According to DFT-HSE06, the (Ga(Al)–Mg(Al)) defect complex in α-Al2O3 (charge 0, spin 1/2, about C1 symmetry, nucleus: Al with 6 O at 1.83 to 2.01 Å, 1.84 Å from the atom with the most spin) (remark: the isotropic part lacks core polarization) has a smallest-magnitude principal component of A(²⁷Al) of -22.7 MHz, a principal ²⁷Al hyperfine coupling of second-largest magnitude of -25.6 MHz and a largest-magnitude principal component of A(²⁷Al) of -26.2 MHz.